Within r²SCAN, Gd4CaO7 in P-1, triclinic is found to have a Λ_50 at 300 K (phonon BTE, r2SCAN) of 39.6 nm and a 4ph scattering rate Γ_4ph normalised by the total rate for heat-carrying modes at 300 K (BTE with r2SCAN force constants) of 6.5 %.
Within r²SCAN, Ni3Mo2O11Te in C2/m, monoclinic is found to have an E_f of -1.64 eV/atom.
MgBi6O12 in R-3, rhombohedral was studied in r²SCAN (remark: the magnetic order is undecided), where its net spin moment equals 0.21 μB per atom.
Within r²SCAN, CoTe in P63/mmc, hexagonal is found to have a net spin moment of 0.00 μB per atom.
Within r2SCAN+DMFT at 600 K with a fixed double counting, Fe7Ti in Pmmm, orthorhombic is found to have a change in resistivity ρ on lowering the assumed scattering rate from Γ to Γ/10 of 10 %, a DMFT power factor in the paramagnetic state at 600 K of 0.4 μW/(cm K²) and an electronic thermal conductivity κ_e in the paramagnetic state at 600 K from DMFT of 16.2 W/m·K.
Within HSE, Y2Te5 in Cmcm, orthorhombic is found to have a calculated band gap E_g of 0.00 eV.
Within perturbation theory (r2SCAN), In2Mg3Se6 in R3, rhombohedral is found to have an electronic dielectric constant supplied to AMSET of 5.3.
The (20-1) surface of InV2O6 in C2/m was studied in r²SCAN (remark: perhaps lowered by a distortion), where its surface energy equals 0.85 J m⁻².
Lu2Pt2O7 in Fd-3m (gap: own, wavelength: 295, thickness: 500) was studied in r2SCAN with independent particles and r2SCANh's gap, where absorption reaches 1 per μm (remark: by direct transitions alone, 0.56 eV above the indirect gap), where its photon energy at which the absorption coefficient reaches 1 μm⁻¹ equals 3.52 eV.
The (103) surface of Zr2Si in I4/mcm, tetragonal was studied in r²SCAN, where its surface energy equals 2.25 J m⁻².
Hf4C3 in C2/m, monoclinic was studied in r2SCAN+rVV10, where its bulk modulus B equals 197 GPa.
CrAlCa2O5 in Ima2, orthorhombic was studied in r2SCAN+U, where its bulk modulus B equals 149 GPa.
Ba2ZnGe2OS6 in P-421m was studied in r2SCAN+rVV10, where its bulk modulus B equals 48 GPa.
Within r2SCAN+rVV10, Zn9Mg2Pr3 in Immm, orthorhombic is found to have a shear modulus G of 38 GPa and a Young modulus of 96 GPa.
Within Boltzmann equation in r2SCAN, AlIn2P3 in I-4m2, tetragonal is found to have a relative coherence contribution to the lattice thermal conductivity at 300 K (BTE, r2SCAN) of 0.24 %, an anisotropy factor κ_lat(max)/κ_lat(min) at T = 300 K from the BTE with the r2SCAN meta-GGA of 1.45, a lattice thermal conductivity along the least conductive direction at 300 K (BTE, r2SCAN) of 26.49 W/m·K, a mean relative phonon linewidth at 300 K (BTE, r2SCAN) of 0.48 % and a directionally averaged lattice thermal conductivity κ_L at 300 K from the r2SCAN phonon BTE of 34.37 W/m·K.
Within r²SCAN, Ag4Pd6Mg5Si16 in F-43m, cubic is found to have a net spin moment of 0.00 μB per atom.
Within r2SCAN+rVV10, AlZnSr2 in Amm2, orthorhombic is found to have a bulk modulus B of 30 GPa.
Ni3Hf3Sb4 in I-43d, cubic was studied in r²SCAN, where its volume per atom equals 18.5 Å3/atom.
Within r²SCAN, Yb3Sn5 in Cmcm is found to have a shear modulus G of 23 GPa and a Young modulus of 60 GPa.
Within HSE, AlScMgO4 in R3m, rhombohedral is found to have a volume per atom of 10.7 Å3/atom.
Within r2SCAN0, Sr2Sc2B4O11 in P-1, triclinic is found to have a calculated minimum vertical gap between the valence and conduction bands of 7.69 eV, a density ρ of 3.69 g/cm3 and an energy relative to competing phases of 4 meV/atom.
Ni2MgF6 in P-31m, trigonal (temperature: 300) was studied in HSE (remark: without scattering by spins), where its κ_L along the highest-κ_L direction (BTE, HSE06, 300 K) equals 10.14 W/m·K, its mean phonon thermal conductivity κ_ph at 300 K for isotopically pure material (Boltzmann transport, HSE06) equals 9.54 W/m·K, its lattice thermal conductivity κ_a at 300 K (Boltzmann transport, HSE06 hybrid functional) equals 10.14 W/m·K, its lattice contribution to the thermal conductivity along b at 300 K (Boltzmann transport, HSE06 hybrid functional) equals 10.14 W/m·K and its lattice part of the thermal conductivity parallel to c at 300 K (Boltzmann transport theory, HSE06 hybrid DFT) equals 7.92 W/m·K.
SrBa2TeO6 in R-3, rhombohedral (gap: HSE06, wavelength: 180, thickness: 500) was studied in r²SCAN, where its calculated E_P at the smallest direct gap equals 0.00 eV.
Within HSE, Rb2TiO3 in Cmce is found to have a p-type Fermi surface complexity factor calculated with the HSE06 hybrid functional of 0.5, a minimum effective mass of holes over all directions at the HSE06 level of 24.04 m_e, a min[E_VB1(k) − E_VB2(k)] for the top two valence bands near the VBM (HSE06) of 0.00 eV, an assured HSE06 complexity factor for holes of 0.5 and an assured HSE06 hole DOS effective mass of 15.95 m_e.
Within Boltzmann equation in r2SCAN+U, brannerite-type V2MnO6 is found to have a relative contribution of phonon coherences to the lattice thermal conductivity at 300 K (BTE, r2SCAN+U) of 12.30 % and a r2SCAN+U BTE mode-averaged phonon linewidth normalized by frequency at 300 K of 3.39 %.
CuGeAsTe in I212121, orthorhombic (temperature: 300) was studied in Boltzmann equation in r2SCAN+rVV10 (remark: without scattering by electrons), where its directionally averaged lattice thermal conductivity κ_L at 300 K from the r2SCAN phonon BTE equals 9.50 W/m·K, its lattice thermal conductivity along the least conductive direction at 300 K (dispersion-corrected r2SCAN) equals 8.63 W/m·K and its ratio of the largest to the smallest principal lattice thermal conductivity at 300 K in r2SCAN with van der Waals interactions equals 1.18.
Ni6GaAs in Fm-3m was studied in r²SCAN (remark: the magnetic order is undecided), where its maximum local moment m_max equals 0.13 μ_B, its μ_0M equals 0.09 T, its unsigned degree of spin polarisation at E_F equals 49 % and its lowest energy among non-FM spin configurations, referenced to FM equals 0.0 meV per magnetic atom.
Within r²SCAN, Y2Ge in Pnma is found to have a net spin moment of 0.62 μB per atom.
Within r2SCAN+rVV10, monoclinic BiBaO3 in C2/m, monoclinic is found to have an E_f of -2.07 eV/atom.
FeCuO3 in R-3, rhombohedral (gap: HSE06, wavelength: 589, thickness: 500) was studied in r2SCAN+U with independent particles and HSE06's gap, where its spread in the absorption edge across light polarizations equals 0.03 eV, its absorption coefficient at 589 nm equals 26.77 per μm, its photovoltaic efficiency limit for an absorber thickness of 500 nm equals 25.1 % and its independent-particle electronic dielectric constant equals 9.92.
Within Ziman's formula (on r2SCAN's electron-phonon coupling, with PBEsol's spin-orbit correction), TlSc3O in Pm-3m, cubic is found to have a temperature coefficient of resistivity (TCR) due to electron-phonon scattering at 300 K of 0.393 % per K.
Within r²SCAN, Cd4TeSeS2 in I-4, tetragonal (temperature: 300) is found to have a largest principal value of the r2SCAN BTE lattice thermal conductivity tensor at 300 K of 5.03 W/m·K, a mean κ_lat at 300 K with no phonon–isotope scattering (r2SCAN phonon BTE) of 5.02 W/m·K, a Γ_4ph/Γ_total of heat-carrying phonons (r2SCAN, 300 K) of 23 %, a Λ_50 at 300 K (phonon BTE, r2SCAN) of 184.2 nm, a BTE-calculated LTC along the a axis at 300 K using r2SCAN of 5.03 W/m·K and a κ_lat,b (300 K, BTE, r2SCAN) of 5.03 W/m·K.